Computed values

Crystal & System & Functional & Remark & Result \\
\hline
CHCHCHCHC + O → CCHCHCHC + OH reaction with all species adsorbed on Ru(10-11) & - & harmonic transition-state theory on optB88-vdW//rev-vdW-DF2 & the same calculation in rev-vdW-DF2 missed its lab check on barriers & log10 of the forward rate coefficient in s⁻¹ per surface site at 200 °C, for unit coverages of the reactants 0.2; log10 of the forward rate coefficient in s⁻¹ per surface site at 300 °C, for unit coverages of the reactants 2.5; log10 of the forward rate coefficient in s⁻¹ per surface site at 400 °C, for unit coverages of the reactants 4.1; log10 of the reverse rate constant in s⁻¹ at 300 °C, per site at unit coverages 4.4 \\
the reaction CH3C(O)CC(CH3)O* → CH3C(O)CC(CH2)O* + H* on Mo(110) & - & harmonic transition-state theory on r2SCAN+rVV10//rev-vdW-DF2 & the same calculation in rev-vdW-DF2 missed its lab check on barriers & log₁₀ of the forward rate constant kf (s⁻¹) at 200 °C 7.1; log₁₀ of the forward rate constant kf (s⁻¹) at 300 °C 8.0; log₁₀ of the forward rate constant kf (s⁻¹) at 400 °C 8.6; log10 of the reverse rate constant in s⁻¹ at 300 °C, per site at unit coverages 4.8 \\
the reaction ring-C5* → CCCCC* on Rh(211) & ring-C5: a ring of bare carbon atoms & harmonic transition-state theory on RPBE//rev-vdW-DF2 & the surface itself rearranges & log₁₀ of the forward rate constant kf (s⁻¹) at 200 °C 7.2; log₁₀ of the forward rate constant kf (s⁻¹) at 300 °C 8.3; log₁₀ of the forward rate constant kf (s⁻¹) at 400 °C 9.1 \\
reaction ring-C6* → chain-C6* on Al-terminated γ-TiAl(110) & chain-C6: a chain of bare carbon atoms, ring-C6: a ring of bare carbon atoms & harmonic transition-state theory on optB88-vdW//rev-vdW-DF2 & the same calculation in rev-vdW-DF2 missed its lab check on barriers; the surface itself rearranges & log₁₀ of the forward rate constant kf (s⁻¹) at 200 °C 8.5; log₁₀ of the forward rate constant kf (s⁻¹) at 300 °C 9.4; log₁₀ of the forward rate constant kf (s⁻¹) at 400 °C 10.0; log10 kb(300 °C) in s⁻¹, backward reaction -7.5 \\
Mo(NH3)Cl4(ad) → Mo(NH2)Cl4(ad) + H(ad) on β-Mo2N(001) (Mo/N-terminated) & - & harmonic transition-state theory on optB88-vdW//rev-vdW-DF2 & the same calculation in rev-vdW-DF2 missed its lab check on barriers & log₁₀ of the forward rate constant kf (s⁻¹) at 200 °C -0.1; log₁₀ of the forward rate constant kf (s⁻¹) at 300 °C 2.0; log₁₀ of the forward rate constant kf (s⁻¹) at 400 °C 3.5; log10 of the reverse rate constant in s⁻¹ at 300 °C, per site at unit coverages 0.2 \\
the reaction C2H6* → C2H5* + H* on Si-terminated IrSi(011) (axes b < a < c) & - & harmonic transition-state theory on RPBE//rev-vdW-DF2 & the reactant is unbound in this method, so this means little & log₁₀ of the forward rate constant kf (s⁻¹) at 200 °C -0.6; log₁₀ of the forward rate constant kf (s⁻¹) at 300 °C 1.4; log₁₀ of the forward rate constant kf (s⁻¹) at 400 °C 2.9 \\
the reaction MoO2* → MoO* + O* on Si-terminated tetragonal MoSi2(112) precovered with 12.1 O per nm² & 1.24 nm² cell & harmonic transition-state theory on rev-vdW-DF2 & this method missed its lab check on clean surfaces' barriers; the surface itself rearranges; the layer rearranges into a higher form than its reference, and a lower one may exist; the layer has a lower arrangement that the search missed; may include a further rebuilding of the surface & log₁₀ of the forward rate constant kf (s⁻¹) at 200 °C 0.7; log₁₀ of the forward rate constant kf (s⁻¹) at 300 °C 2.8; log₁₀ of the forward rate constant kf (s⁻¹) at 400 °C 4.3 \\
reaction Ti(CH3)* → Ti* + CH3* on Si-terminated C49-TiSi2(021) (axes a < c < b) & - & harmonic transition-state theory on RPBE//rev-vdW-DF2 & - & log₁₀ of the forward rate constant kf (s⁻¹) at 200 °C -0.4; log₁₀ of the forward rate constant kf (s⁻¹) at 300 °C 1.9; log₁₀ of the forward rate constant kf (s⁻¹) at 400 °C 3.5; log10 of the reverse rate constant in s⁻¹ at 300 °C, per site at unit coverages 0.2 \\
the reaction Cu(acac)2* → Cu(CH3C(O)CHC(CH2)O)(acac)* + H* on Al-terminated θ-CuAl2(001) precovered with 1.1 acac per nm² & 1.83 nm² cell, acac: acetylacetonate & harmonic transition-state theory on RPBE//rev-vdW-DF2 & it may split as it lands; may be too fast, as any rise to the separated fragments isn't counted & log₁₀ of the forward rate constant kf (s⁻¹) at 200 °C 1.9; log₁₀ of the forward rate constant kf (s⁻¹) at 300 °C 3.6; log₁₀ of the forward rate constant kf (s⁻¹) at 400 °C 4.9 \\
CHCC(ads) → CCC(ads) + H(ads) on the Ni(111) surface & - & harmonic transition-state theory on optB88-vdW//rev-vdW-DF2 & the same calculation in rev-vdW-DF2 missed its lab check on barriers & log₁₀ of the forward rate constant kf (s⁻¹) at 200 °C 1.6; log₁₀ of the forward rate constant kf (s⁻¹) at 300 °C 3.7; log₁₀ of the forward rate constant kf (s⁻¹) at 400 °C 5.2; log10 of the reverse rate constant in s⁻¹ at 300 °C, per site at unit coverages 6.6 \\
the reaction CNH* → NH* + C* on Al-terminated Al3Ti(110) & - & harmonic transition-state theory on r2SCAN+rVV10//rev-vdW-DF2 & the same calculation in rev-vdW-DF2 missed its lab check on barriers & log₁₀ of the forward rate constant kf (s⁻¹) at 200 °C 7.4; log₁₀ of the forward rate constant kf (s⁻¹) at 300 °C 8.4; log₁₀ of the forward rate constant kf (s⁻¹) at 400 °C 9.1; log10 of the reverse rate constant in s⁻¹ at 300 °C, per site at unit coverages -0.1 \\
CH3N(CH2)NH2(ads) → CH3N(CH)NH2(ads) + H(ads) on the W(110) surface & - & harmonic transition-state theory on optB88-vdW//rev-vdW-DF2 & the same calculation in rev-vdW-DF2 missed its lab check on barriers & log₁₀ of the forward rate constant kf (s⁻¹) at 200 °C 9.1; log₁₀ of the forward rate constant kf (s⁻¹) at 300 °C 9.9; log₁₀ of the forward rate constant kf (s⁻¹) at 400 °C 10.4; log10 of the reverse rate constant in s⁻¹ at 300 °C, per site at unit coverages 3.0 \\
the reaction CH3C(O)CHCCHCH* → CH3C(O)CHCCHC* + H* on Ir(111) & - & harmonic transition-state theory on r2SCAN+rVV10//rev-vdW-DF2 & the same calculation in rev-vdW-DF2 missed its lab check on barriers & log₁₀ of the forward rate constant kf (s⁻¹) at 200 °C 8.9; log₁₀ of the forward rate constant kf (s⁻¹) at 300 °C 9.6; log₁₀ of the forward rate constant kf (s⁻¹) at 400 °C 10.2; log10 of the reverse rate constant in s⁻¹ at 300 °C, per site at unit coverages 8.7 \\
reaction Al(C2H5)2(Cp)* → Al(C2H5)2* + (Cp)* on Al/Ni-terminated NiAl(110) & - & harmonic transition-state theory on rev-vdW-DF2 & this method missed its lab check on barriers; no saddle was found on the path & log₁₀ of the forward rate constant kf (s⁻¹) at 200 °C 11.9; log₁₀ of the forward rate constant kf (s⁻¹) at 300 °C 12.2; log₁₀ of the forward rate constant kf (s⁻¹) at 400 °C 12.5; log10 of the reverse rate constant in s⁻¹ at 300 °C, per site at unit coverages 8.5; log10 of the reactive sticking coefficient at 300 °C 0.0 \\
AlH(CH3)2* → Al(CH3)2* + H* on Al/Ir-terminated IrAl(110) & - & harmonic transition-state theory on rev-vdW-DF2 & this method missed its lab check on barriers; a bond is so stretched that an adsorbate may be little more than its pieces; it probably has a faster way to split & log₁₀ of the forward rate constant kf (s⁻¹) at 200 °C 10.5; log₁₀ of the forward rate constant kf (s⁻¹) at 300 °C 11.0; log₁₀ of the forward rate constant kf (s⁻¹) at 400 °C 11.4 \\